According to r2SCAN meta-GGA, monoclinic Nb₁₂O₂₉(001) has a work function φ of 3.27 eV.
At the r2SCAN meta-GGA level, Au₂BaMg₅(121) (#71) shows a work function φ of 3.31 eV.
At the r2SCAN meta-GGA level, the (100) surface of LiSrCu (C2/m) shows a work function φ of 2.80 eV.
At the r2SCAN meta-GGA level, CsCl-type RuSi(211) shows a work function φ of 4.83 eV.
According to r2SCAN meta-GGA, Cu₄Nb₅Si₄(301) (#87) has a work function φ of 4.40 eV.
At the r2SCAN meta-GGA level, AlN₂Ti₃ MAX phase(101̄2) shows a work function φ of 3.47 eV.
According to r2SCAN meta-GGA, β-Mn-type Al₂CW₃(210) has a work function φ of 4.43 eV.
At the r2SCAN meta-GGA level, CuLaNiSn₂(101) (#129) (no spin) shows a work function φ of 3.26 eV.
At the r2SCAN+rVV10 level, OsPa₂(312) (#140) shows a work function φ of 3.63 eV.
According to r2SCAN meta-GGA, C₂Hf₃N(103) (#71) has a work function φ of 3.03 eV.
According to r2SCAN meta-GGA, AlSc₃(101̄2) (#194) has a work function φ of 3.35 eV.
According to r2SCAN meta-GGA, Ba₂Ga₃Sn(110) (#69) has a work function φ of 3.15 eV.